| Compound | Functional | Remark | Result |
|---|---|---|---|
| P6₃/mmc Na₃Sb (0001) on Pnma MoO₃ (100) | r²SCAN+rVV10 | - | interfacial work of separation 1.00 J/m^2; minimum interfacial distance 2.30 Å; dipole-induced potential shift at the interface -3.63 eV |
| Re(0001) on Hf-ended SrHfO3(101) (orthorhombic perovskite structure) | r²SCAN+rVV10 with HSE06 band edges | - | barrier height ΦBn 2.43 eV |
| CoSi/SiGe (001) contact | r²SCAN | - | interfacial energy γ 1.67 J/m^2 |
| P4/mmm TiAlN2(001) [rock salt (100)] on I-42d ZnSnAs2(100) | r²SCAN+rVV10 with HSE06 band edges | this method failed a lab check: a barrier's change between two metals on one substrate | barrier height ΦBn 0.00 eV; barrier height ΦBp 0.64 eV |